TiPt2Al4 in R-3m, +0.75% (11-20) biaxial strain; DFT (r2SCAN); V/N 16 Å³ per atom
Pd2AgCu3 in Fddd; MACE-MPA-0 (machine-learned potential); lowest Γ-point phonon frequency excluding acoustic modes (imaginary reported as negative) 37.46 cm^-1